First-principles data

Compound; Case; Functional; Remark; Lower end of the Ir–Ir bond-length range [Å]; Maximum Ir–Ir bond length [Å]; Distance from surface Ir to the bonded C atom of the adsorbate [Å]
O-covered Ir(111) (0.25 ML, fcc sites, 2×2); "surface Ir atom (bonded to 9 Ir, and to C of the adsorbate; 1.2 Å below the adsorbate-free surface's top heavy atom) beside intact adsorbed HCHO, at a coverage of 0.98/nm²"; r2SCAN+rVV10; at best metastable, as a reacted form is lower; 2.70; 2.76; 2.08